| Crystal | Symmetry | Case | Theory | Remark | Result |
|---|---|---|---|---|---|
| RuCuAl | F4̄3m, #216 | substitutional Mo on the Ru site, with 25% molybdenum | PBEsol+DMFT | - | largest lasting moment of a d shell in the paramagnet 0.511 μB; largest instantaneous moment of a d shell 1.886 μB |
| CaMg8Rh4 | I4/mmm | - | rev-vdW-DF2 | doubtful: the average over energy may be far from the value at the Fermi level itself, and can even change the other way | density of states within about 0.4 eV of the Fermi level 0.556 states/eV per atom |